Computed values

DFT (r2SCAN) run on monoclinic UAl2O6 in C2/m finished: electronic dielectric permittivity ε_el (r2SCAN meta-GGA) = 5.24
r2SCAN+rVV10 run on CdSnGeS4 in I-4 finished: magnetic moment = 0.00 Bohr magnetons per atom
DFT (PBEsol) run on monoclinic PbPtCs in P21/m finished: electron-phonon-coupling-weighted log-average phonon energy = 5.6 meV, λ_L (clean limit) = 88 nm, intrinsic coherence length ξ_0 = 1188 nm, λ_ep⟨(ħω)²⟩ = 30 meV²
r2SCAN, from the optical spectrum run on rhombohedral Ga4Pt2Li in R-3m finished: intraband plasma frequency = 7.84 eV
DFT (PBEsol) run on Sc2NSe in P63/mmc finished: smallest principal value of the phonon-limited resistivity tensor at 300 K = 19.71 μΩ-cm, ratio of the largest to the smallest principal resistivity = 16.89, Ziman resistivity ρ_e-ph at T = 77 K = 1.78 μΩ-cm, relative temperature coefficient of the electron-phonon resistivity, d(ln ρ)/dT, at 300 K = 0.44 % per K, Drude relaxation time at 300 K = 13.3 fs, ħω_p (PBEsol) = 3.58 eV
HSE06+D3 run on orthorhombic HgAg2TeI2 in Cmc21 finished: average volume per atom = 32.4 Å³ per atom
r2SCAN with independent particles and HSE06's gap, at long wavelengths run on orthorhombic lithium orthothiosilicate in Pnma finished: Δn(ω→0) in the IPA = 0.037, index of refraction n(λ → ∞) at the independent-particle level = 2.01
DFT (r2SCAN) run on orthorhombic GaPtBa2 in Amm2 finished: formation energy from the elements = -0.68 eV per atom
DFT (r2SCAN) run on Zr3F11 in C2 finished: magnetic moment = 0.00 Bohr magnetons per atom
r2SCAN+rVV10 run on monoclinic RuAsSe in P21/c finished: mass density = 8.07 g/cc, cohesion energy = 4.65 eV per atom [experiment: density 8.11 g/cm³ (arsenopyrite type, 298 K, X-ray density)]
DFT (r2SCAN) run on wolframite indium tantalate finished: electronic dielectric permittivity ε_el (r2SCAN meta-GGA) = 4.49
Boltzmann equation in PBEsol run on tetragonal Th2CeO6 in I4/mmm, temperature: 300 finished: mean phonon contribution to the thermal conductivity κ_ph (300 K, PBEsol) = 10.6 W/m·K